transition-state theory on r²SCAN+rVV10 gives MoCl5 adsorbed on a full inhibitor layer of isopropanol (bound by iPrOH + OH* → C3H7O* + H2O; 3.6 per nm²), less one molecule per cell, on amorphous Al<sub>2</sub>O<sub>3</sub> surface with an OH density of 7.2 nm⁻² (1.11 nm² surface unit cell, gas-phase pressure of 10 Pa) (remark: not checked against measurements; one patch of a glass that a learned potential made; the slab has a lower form; with estimated vibrations) a common logarithm of the fraction of sites occupied by the intact molecule at equilibrium at 400 °C, disregarding reactions of -8.5.